| crystal | case | method | remark | thermodynamic transition level ε(+1/0) relative to the valence band maximum of amorphous Si3N4 [eV] |
|---|---|---|---|---|
| O vacancy near the interface of SiO2 on Si3N4 | z = 5.1 Å into a-SiO2 (z = 0 at interface 1), bonding neighbors: 2 Si | DFT-r2SCAN | one site in one model; a metastable level in HSE06; includes a wider rearrangement of the stack; the same calculation in HSE06 missed its lab check | 0.56 |